First-principles data

## AgV₂(PO₄)₃ (R-3c)
r2SCAN+U results
net magnetic moment μ: 0.0 μB/atom

## AgCr₃O₉ (C222₁)
r2SCAN+U results
net magnetic moment μ: 0.1 μB/atom

## Pd₅Au (C2/m)
DFT-r2SCAN results
net magnetic moment μ: 0.3 μB/atom

## GdAgW₂O₈ (C2/m)
DFT-r2SCAN results
net magnetic moment μ: 0.6 μB/atom

## Li2CdCrCl6 (P1)
r2SCAN+U results
net magnetic moment μ: 0.0 μB/atom

## Fe2PtGa (P4/mmm)
DFT-r2SCAN results
net magnetic moment μ: 1.4 μB/atom

## K₂Ni₂ZrS₄ (P-1)
DFT-r2SCAN results
net magnetic moment μ: 0.0 μB/atom

## CaFeIrSi₂ (I-4m2)
DFT-r2SCAN results
net magnetic moment μ: 0.0 μB/atom

## C₁₈H₁₂MnN₂O₄ (P-1)
r2SCAN+rVV10 results
net magnetic moment μ: 0.0 μB/atom

## AgPdCl₂F₄ (P-1)
DFT-r2SCAN results
net magnetic moment μ: 0.1 μB/atom

## SrCaAl (Pnma)
DFT-r2SCAN results
net magnetic moment μ: 0.0 μB/atom

## Ti₉Nb₄Al₁₁ (Cmmm)
DFT-r2SCAN results
net magnetic moment μ: 0.1 μB/atom